Computed values

We ran DD-PBE0 on oxygen interstitial in low-density a-InGaZnO₄ with a density of 4.75 g cm⁻³ (at a site where it rests at charge 0 as a peroxide ion, with O bonded to Zn at 1.95 Å, In at 2.15 Å, and O bonded to Zn at 2.12 Å, In at 2.29 Å, In at 2.31 Å) (remark: a learned potential made the glass; not checked against measurements, and a related check on crystals missed; a single hole may be bound too weakly; one site in one model) and found that its transition level below conduction band (0/-1) is 1.57 eV, its transition level below conduction band (-1/-2) is 1.74 eV, its transition level above valence band (0/-1) is 2.66 eV and its transition level above valence band (-1/-2) is 2.48 eV.
When the reaction HF(g) → F(surface) + 1/2 H2(g) on initially bare diamond(100), with symmetric dimers (2×1), after adsorbing 19.8 F per nm² (1.01 nm² cell) is calculated with r2SCAN+rVV10 (remark: this method missed its lab check on metals; a rebuilt layer, which a real surface needn't reach; r2SCAN+rVV10's magnetism here may be an artefact; this coverage is unstable against its neighbours, or a lower structure was missed), the mean reaction energy (from zero up to this coverage) is -0.37 eV.
When W in an interstitial position in cubic AlP is calculated with r2SCAN with HSE06 band edges (remark: a lower state may be missing; a charge may not be stable), the highest stable charge is 3 e.
We ran r2SCAN on r2SCAN+rVV10 geometries on reacted RuO4 (split into Ru (on W) and 4 × O (on W)) on bare W(110) (coverage 0.88 per nm²) (remark: other products may be lower) and found that its work function with the adsorbate is 4.52 eV.
When aqueous-phase B–O bond scission by H2O in the B(OH)F–OSi(OH)₃ cluster model of borosilicate glass (3 further explicit waters, in pure water, associative path) is calculated with LC-ωPBE-D3(BJ)/SMD//B3LYP-D4 (remark: this method missed its lab check; the change with temperature is unreliable), the log10 of the Eyring rate per bond in s⁻¹ (80 °C, in pure water) is 6.5 and the log10 of the Eyring rate per bond in s⁻¹ (160 °C, in pure water) is 6.0.
When an O atom (bonded to 2 In and 1 Ga; 3.60 Å from the defect) at interstitial H (charge +1; as a hydroxyl; nearest metals Zn at 2.2 Å, In at 2.5 Å, In at 2.6 Å, In at 2.7 Å and In at 2.9 Å) in amorphous mixed oxide of indium, gallium and zinc in the atomic proportions 10:1:1 is calculated with DFT-r2SCAN (remark: such values missed their lab check; a learned potential made the glass), the quadrupole coupling C_Q of ¹⁷O is 4.09 MHz and the field-gradient asymmetry η is 0.17.
We ran transition-state theory on optB88-vdW//r2SCAN+rVV10 on the reaction Ru(dmbd)(CO)3 → Ru(dmbd)(CO)2* + CO* (Ru(dmbd)(CO)3 = tricarbonyl(2,3-dimethylbutadiene)ruthenium) at a full inhibitor layer of trimethoxy(propyl)silane (bound by Si(nPr)(OMe)3 → SiC5H13O2* + CH3O*; 1.7 per nm²) on bare TiN(100) (1.78 nm² cell, gas at 10 Pa) (remark: not checked against measurements; an unconfirmed saddle; with estimated vibrations) and found that its log10 of the reverse rate constant in s⁻¹ (250 °C) is 6.6.
When lanthanum-doped wurtzite AlN (33.3% of cation sites) (stress-free, one quasi-random Al32La16N48 cell, single domain) is calculated with DFT-HSE06 (remark: the same calculation in r2SCAN+rVV10 missed its lab check), the piezoelectric constant d33 is 9.9 pm/V, the piezoelectric constant d31 is -5.9 pm/V, the piezoelectric constant d15 is -17.0 pm/V and the piezoelectric constant d33,f of a clamped film (along c) is 4.76 pm/V.
When an extra zinc atom in sp² amorphous BN (charge +1, Fermi level at mid-gap, mean over cells' lowest sites) is calculated with HSE06 on r2SCAN geometries (remark: not checked against measurements; the glass is a bond-switching model; the glass settled further in some cells), the solution energy (against a free Zn atom) is -0.41 eV.
When a Ga dangling bond (backed by two As and one O) with added H near the interface of Al2O3 on Ga-terminated GaAs(001) (0.7 Å into the GaAs from interface 1, the upper cation-terminated (001) face of GaAs against Al2O3) is calculated with DFT-r2SCAN (remark: one site in one model; a lower structure may be missing; not checked against measurements), the binding energy (positive if bound) relative to interstitial H 8.1 Å into the GaAs (Fermi level at the VBM of GaAs) is 1.06 eV, the binding energy (positive if bound) relative to interstitial H 8.1 Å into the GaAs (Fermi level at mid-gap of GaAs) is 1.91 eV and the binding energy (positive if bound) relative to interstitial H 8.1 Å into the GaAs (Fermi level at the CBM of GaAs) is 2.14 eV.
We ran harmonic transition-state theory on r2SCAN+rVV10//rev-vdW-DF2 on the reaction CH* → C* + H* on Si-terminated PtSi(011) (axes b < a < c) (remark: the same calculation in rev-vdW-DF2 missed its lab check on barriers; the surface itself rearranges) and found that its log10 of the forward rate constant in s⁻¹ (200 °C) is -9.5, its log10 of the forward rate constant in s⁻¹ (300 °C) is -5.5, its log10 of the forward rate constant in s⁻¹ (400 °C) is -2.7 and its log10 of the backward rate constant in s⁻¹ (300 °C, per site at unit coverages) is -1.1.
When a free-standing (100) film of 4 cation layers cut from rutile (P42/mnm) GeO2 (bare) is calculated with r2SCAN+rVV10 (remark: the same calculation in HSE06 missed its lab check; the k-mesh can miss a band edge), the ionisation energy (from the bulk band edge, mean of both faces) is 8.59 eV.